Calculated properties

Within HSE, an In vacancy near the interface of HfO2 on In-terminated InAs(001) (1.0 Å into the InAs from interface 2, the lower cation-terminated (001) face of InAs against HfO2, at a site bonded to 2 As + 2 O) (remark: one site in one model; one charge is only metastable; the defect moves or rebonds away from this site; this method missed its lab check) is found to have a (+1/-1) charge transition level above the VBM of InAs of 0.83 eV, a conduction band minimum of InAs minus the (+1/-1) charge transition level of -0.59 eV, a (+1/-1) charge transition level above the a-HfO2 VBM of 2.98 eV, an Ec − E(+1/-1), amorphous HfO2 of 2.57 eV, a (0/-1) charge transition level above the VBM of InAs of 0.69 eV and a conduction band minimum of InAs minus the (0/-1) charge transition level of -0.44 eV.